First-principles data

When Ag4TeS5 (I4/m) (at 7.5 GPa) is calculated with GGA-PBEsol, the mean density of states in a window of roughly ±0.2 eV centred on EF is 0.432 states/eV per atom.

When Cr3B4 (Immm) (at 8 GPa) is calculated with r²SCAN, the mean density of states in a window of roughly ±0.2 eV centred on EF is 0.578 states/eV per atom.

When R-Nb2O5 (C2/m, no. 12) (-1% biaxial strain in the (010) plane) is calculated with GGA-PBEsol, the calculated VBM–CBM gap is 2.0 eV. Measurements on unstrained Nb2O5 (phase not stated) find a band gap of 3.4 eV (approximate).

When α-TeO2 (+3% biaxial strain in the (001) plane) is calculated with HSE06 (remark: doubtful: two programs disagree under PBEsol), the average nearest-neighbour interatomic distance is 1.865 Å and the min. O–1NN distance is 1.865 Å.

When Y2GaAlN4 (C2/m, no. 12) (+1% uniaxial strain along [010], other dimensions held) is calculated with PET-OMAD-S (machine-learned potential), the E_strained − E_unstrained is 1.171 meV/atom and the σ (uniaxial, tension positive) is 3.090 GPa.

We ran TPSS on NbTi2O6 (P-31m, no. 162) and found that its total magnetic moment per atom is 0.1 μB/atom.

We ran HSE06 on Fe3Co4Pd3 (P3m1, no. 156) and found that its total magnetic moment per atom is 1.8 μB/atom.

We ran GGA-PBEsol on Lu2IrCo (P4/mmm, no. 123) and found that its mean density of states in a window of roughly ±0.2 eV centred on EF is 0.413 states/eV per atom, its mean magnitude of the group velocity on the Fermi surface is 5.337 10⁵ m/s, its degree of spin polarisation around EF is 25.60 %, its largest atomic spin magnetic moment is 0.587 Bohr magnetons, its MAE per atom (> 0 for easy axis) is -0.051 meV/atom and its magnetocrystalline anisotropy energy density (positive for an easy axis) is -0.467 MJ/m³.